First-principles data

## α-cristobalite SiO2(101) surface with 2.4 OSi(CH3)3 and 2.4 OH groups per nm², C atom (in COS; bonded to O and S, and to C of the surface) of reacted COS (turned into C2H3OS (with CH3 from the slab, on Si)), adsorbed at an areal density of 0.61/nm²
HSE06 ΔSCF on r²SCAN+rVV10 geometries results
remark: its lab check passed, but had no case like this; one of several forms of this termination; other products may be lower; less sure, as electrons probably drifted into a level that the hole pulls down
core-level C 1s binding energy (from the vacuum level of the adsorbate-free surface, calibrated to one measured line): 292.85 eV

## bare (110) face of InP, C atom (in C2H6In; bonded to 3 H and In; C-In 2.17 Å) of reacted InMe3 (split into C2H6In (on In and P) and CH3 (on P)), adsorbed at an areal density of 0.68/nm²
HSE06 ΔSCF on r²SCAN+rVV10 geometries results
remark: its lab check passed, but had no case like this; other products may be lower
core-level C 1s binding energy (from the vacuum level of the adsorbate-free surface, calibrated to one measured line): 287.96 eV

## chlorinated α-Al2O3(0001), with 5.1 terminal Cl and 5.1 bridging OH per nm², C atom (in C9H24HfN3; bonded to 3 H and C; one of 3 alike) of the adsorbed product of the step O-H* + Hf(NEtMe)4 → O-Hf(NEtMe)3* + HNEtMe, coverage 0.73 per nm²
r²SCAN ΔSCF on r²SCAN+rVV10 geometries results
remark: its lab check passed, but had no case like this; the product may have lower forms
core-level C 1s binding energy (from the vacuum level of the adsorbate-free surface, calibrated to one measured line): 291.24 eV

## bare (10-10) face of GaN, C atom (bonded to 3 H and C; C-C 1.52 Å) of intact adsorbed SiH3(NiPr2), adsorbed at an areal density of 1.01/nm²
HSE06 ΔSCF on r²SCAN+rVV10 geometries results
remark: its lab check passed, but had no case like this; at best metastable, as a reacted form is lower
core-level C 1s binding energy (from the vacuum level of the adsorbate-free surface, calibrated to one measured line): 290.02 eV

## monoclinic HfO2 (-111) surface after fluorination (18.3 × 10¹⁴ F atoms/cm²), C atom (bonded to 3 H and N; 1.7 Å above the adsorbate-free surface's top heavy atom) of intact adsorbed HfCp(NMe2)3, adsorbed at an areal density of 0.76/nm²
r²SCAN ΔSCF on r²SCAN+rVV10 geometries results
remark: its lab check passed, but had no case like this; the surface is metastable, as it has a lower form; a bond of the surface opens
core-level C 1s binding energy (from the vacuum level of the adsorbate-free surface, calibrated to one measured line): 291.45 eV

## Ru(0001) with one fcc-bound H atom per top-layer Ru atom, C atom (in C12H31MoN4, which has no bond to the surface; bonded to 3 H and C; one of 6 alike) of reacted Mo(NtBu)2(NMe2)2 (turned into C12H31MoN4 (with H from the slab, with no bond to the surface)), adsorbed at an areal density of 0.63/nm²
r²SCAN ΔSCF on r²SCAN+rVV10 geometries results
remark: its lab check passed, but had no case like this; other products may be lower; the hole is probably overscreened in this small cell; a charge-transfer final state, so the main line may lie higher
core-level C 1s binding energy (from the Fermi level, calibrated to one measured line): 285.92 eV

## adsorbate-free W (110) facet, C atom (bonded to H, 2 C and Ru; one of 4 alike) of intact adsorbed RuCp2, adsorbed at an areal density of 0.88/nm²
PBEsol ΔSCF on r²SCAN+rVV10 geometries results
remark: its lab check passed, but had no case like this; partly dissociated, with a bond stretched by over 18%
core-level C 1s binding energy (from the Fermi level, calibrated to one measured line): 284.57 eV

## (010)-oriented β-Ga2O3 with a hydroxylated surface (terminal OH: 5.8 × 10¹⁴ cm⁻², bridging OH: 5.8 × 10¹⁴ cm⁻²), C atom (in C4H10GaO3; bonded to 2 H, C and Ga; C-C 1.54 Å, C-Ga 1.97 Å) of the adsorbed product of the step O-GaEt2* + O3 → O-GaEt(CH2CH2-OOOH)* (earlier: GaEt3 binds at O-H and loses Et as C2H6), adsorbed at an areal density of 0.73/nm²
PBEsol ΔSCF on r²SCAN+rVV10 geometries results
remark: its lab check passed, but had no case like this; the product may have lower forms
core-level C 1s binding energy (from the vacuum level of the adsorbate-free surface, calibrated to one measured line): 288.59 eV

## bare (100) face of TiN, C atom (bonded to 2 H and 2 C) of intact adsorbed Si(nPr)(OMe)3, adsorbed at an areal density of 0.56/nm²
PBEsol ΔSCF on r²SCAN+rVV10 geometries results
remark: its lab check passed, but had no case like this; the hole is probably overscreened in this small cell
core-level C 1s binding energy (from the Fermi level, calibrated to one measured line): 285.98 eV

## hydroxylated monoclinic ZrO2(-111), with 4.5 bridging OH per nm², C atom (bonded to 3 H and Al; C-Al 1.99 Å) of intact adsorbed AlMe2Cl, coverage 0.75 per nm²
PBEsol ΔSCF on r²SCAN+rVV10 geometries results
remark: its lab check passed, but had no case like this; partly dissociated, with a bond stretched by over 18%; a bond of the surface opens
core-level C 1s binding energy (from the vacuum level of the adsorbate-free surface, calibrated to one measured line): 288.10 eV

## bare (111) face of Cu2O, C atom (bonded to 2 H, O and C) of intact adsorbed EtOH, adsorbed at an areal density of 0.81/nm²
r²SCAN ΔSCF on r²SCAN+rVV10 geometries results
remark: its lab check passed, but had no case like this; another termination may be more stable; the surface is metastable, as it has a lower form; includes a rearrangement of the slab; less sure, as electrons probably drifted into a level that the hole pulls down
core-level C 1s binding energy (from the vacuum level of the adsorbate-free surface, calibrated to one measured line): 292.13 eV

## Cl-terminated Si0.5Ge0.5(100)-(2×1) (one Cl per dimer atom), C atom (in C2H5; bonded to 2 H and C, and to Ge of the surface) of reacted ZnEt2 (split into C2H5ClZn (with Cl from the slab, on Cl) and C2H5 (on Ge)), adsorbed at an areal density of 0.82/nm²
HSE06 ΔSCF on r²SCAN+rVV10 geometries results
remark: its lab check passed, but had no case like this; one random arrangement of the alloy; other products may be lower
core-level C 1s binding energy (from the vacuum level of the adsorbate-free surface, calibrated to one measured line): 289.54 eV